Computed values

GePt₃ (I4/mcm, no. 140) by OFR2 (remark: doubtful: the average over energy may be far from the value at the Fermi level itself, and can even change the other way) → density of states N(E) averaged over approximately EF ± 0.2 eV 0.258 states/eV per atom
BaTaNO2 (Imma) by HSE06 → computed bandgap energy 1.4 eV; vs experiment: BaTaNO2 (perovskite, Pm-3m): optical gap 1.9 eV (powder, from absorption onset wavelength, diffuse reflectance)
ordered Cd₀.₂₅Hg₀.₇₅Ge₀.₅Si₀.₅P₂ (C2, no. 5) by vdW-DF-cx → density of states N(E) averaged over approximately EF ± 0.4 eV 0.196 states/eV per atom
BaPbRhSr (R3m, no. 160), at the lattice parameters of BaSrRhGe by LDA → computed bandgap energy 0.0 eV
C₄Si₄SnV (Cm, no. 8) by r2SCAN → magnetization M 0.1 μ_B/atom
CoRhTiTl (F4̄3m, no. 216) by EV93 → magnetization M 0.3 μ_B/atom
TiCo5 (F-43m), +2.25% biaxial strain in the (001) plane by EAM (force field) → volume 13 Å³ per atom
Br₁₂K₄Pb₃Sn (I4/m, no. 87) by HSE06 → crystallographic density Dx 3.996 g/cm³, mean NN distance 3.079 Å, lattice parameter along the a axis 11.41 Å, cell parameter along the c axis 11.85 Å, ⟨dNN⟩ (K site, 8-fold coordination) 3.784 Å